First-principles data

crystal  symmetry  theory  number of 4p electrons per gallium atom in filled states  occupied Ga 4p band center relative to the Fermi level [eV]
CoNi4Ga5  P4/mmm  r²SCAN  2.4  -4.78